{"formula": "Gd2O3(110) (Ia-3) grown on GdGaO3(100) (Pnma)", "xc": "r²SCAN+rVV10 with HSE06 band edges", "remark": "4f levels left out", "valence offset (film less substrate) [eV]": 0.632, "conduction offset (film less substrate) [eV]": 0.201}